First-principles data

Al2 Rh5 Si1 in Pbam by r²SCAN => electrons per atom (filled shells, Rh 4d) 8.4, band centre from the Fermi level (filled shells, Rh 4d) -2.90 eV, electrons per atom (filled shells, Al 3p) 2.0, band centre from the Fermi level (filled shells, Al 3p) -4.14 eV, electrons per atom (filled shells, Si 3p) 2.6, band centre from the Fermi level (filled shells, Si 3p) -4.60 eV
BeP2O6 in P21/c by r²SCAN => electrons per atom (filled shells, P 3p) 1.1, band centre from the valence band top (filled shells, P 3p) -5.67 eV, electrons per atom (filled shells, O 2p) 5.0, band centre from the valence band top (filled shells, O 2p) -2.86 eV
Al2 Fe1 Ni1 Pd2 Ti2 in P-4m2 by r²SCAN => electrons per atom (filled shells, Ti 3d) 2.8, band centre from the Fermi level (filled shells, Ti 3d) -2.36 eV, electrons per atom (filled shells, Fe 3d) 6.9, band centre from the Fermi level (filled shells, Fe 3d) -1.83 eV, electrons per atom (filled shells, Ni 3d) 8.9, band centre from the Fermi level (filled shells, Ni 3d) -2.05 eV
SrCrO3 (strontium chromite) in P2_1/m by r²SCAN+U => electrons per atom (filled shells, Cr 3d) 4.0, band centre from the valence band top (filled shells, Cr 3d) -3.68 eV, electrons per atom (filled shells, O 2p) 5.0, band centre from the valence band top (filled shells, O 2p) -3.30 eV
Ni2 Se4 V1 in C2/m by r²SCAN => electrons per atom (filled shells, Ni 3d) 8.6, band centre from the Fermi level (filled shells, Ni 3d) -2.57 eV, electrons per atom (filled shells, V 3d) 3.8, band centre from the Fermi level (filled shells, V 3d) -2.24 eV, electrons per atom (filled shells, Se 4p) 4.6, band centre from the Fermi level (filled shells, Se 4p) -3.74 eV
La1 Sn2 Sr1 in Pmc2_1 by r²SCAN => electrons per atom (filled shells, Sn 5p) 3.1, band centre from the Fermi level (filled shells, Sn 5p) -2.13 eV
ZnInF3 in Pm-3m by r²SCAN => electrons per atom (filled shells, F 2p) 5.7, band centre from the valence band top (filled shells, F 2p) -4.57 eV
Ga1 In4 Mg2 in P1 by r²SCAN => electrons per atom (filled shells, In 5s) 1.3, band centre from the Fermi level (filled shells, In 5s) -4.96 eV, electrons per atom (filled shells, In 5p) 2.2, band centre from the Fermi level (filled shells, In 5p) -3.43 eV, electrons per atom (filled shells, Ga 4s) 1.4, band centre from the Fermi level (filled shells, Ga 4s) -5.15 eV
Ga2 Ir4 Mg1 Ni1 in P4/mmm by r²SCAN => electrons per atom (filled shells, Ga 4p) 2.5, band centre from the Fermi level (filled shells, Ga 4p) -4.59 eV
BiFeO3 (bismuth iron oxide) in R-3 by r²SCAN+U => electrons per atom (filled shells, O 2p) 5.1, band centre from the valence band top (filled shells, O 2p) -2.69 eV
Ba2 Bi1 O6 Zn1 in Fm-3m by r²SCAN => electrons per atom (filled shells, Ba 5p) 5.9, band centre from the Fermi level (filled shells, Ba 5p) -10.22 eV, electrons per atom (filled shells, Bi 6s) 0.9, band centre from the Fermi level (filled shells, Bi 6s) -8.77 eV, electrons per atom (filled shells, Bi 6p) 1.1, band centre from the Fermi level (filled shells, Bi 6p) -3.84 eV
Sn1 V3 in Cmcm by r²SCAN => electrons per atom (filled shells, V 3d) 4.0, band centre from the Fermi level (filled shells, V 3d) -1.59 eV, electrons per atom (filled shells, Sn 5s) 1.4, band centre from the Fermi level (filled shells, Sn 5s) -8.43 eV, electrons per atom (filled shells, Sn 5p) 3.3, band centre from the Fermi level (filled shells, Sn 5p) -3.35 eV
NiV2O6·4H2O in C2/c by r²SCAN+U => electrons per atom (filled shells, H 1s) 0.4, band centre from the valence band top (filled shells, H 1s) -6.72 eV
ZrMn5Al in Pnma by r²SCAN => electrons per atom (filled shells, Zr 4d) 3.3, band centre from the Fermi level (filled shells, Zr 4d) -2.00 eV, electrons per atom (filled shells, Mn 3d) 5.7, band centre from the Fermi level (filled shells, Mn 3d) -2.87 eV, electrons per atom (filled shells, Al 3p) 2.8, band centre from the Fermi level (filled shells, Al 3p) -3.06 eV
Ac1 Cu1 La1 S4 in P2_1/m by r²SCAN => electrons per atom (filled shells, Ac 5f) 0.4, band centre from the Fermi level (filled shells, Ac 5f) -2.74 eV, electrons per atom (filled shells, S 3p) 4.6, band centre from the Fermi level (filled shells, S 3p) -3.18 eV
C2 S1 Ti4 Zn1 in P-6m2 by r²SCAN => electrons per atom (filled shells, Ti 3d) 2.9, band centre from the Fermi level (filled shells, Ti 3d) -2.51 eV, electrons per atom (filled shells, Zn 3d) 10, band centre from the Fermi level (filled shells, Zn 3d) -6.75 eV, electrons per atom (filled shells, C 2p) 3.4, band centre from the Fermi level (filled shells, C 2p) -3.44 eV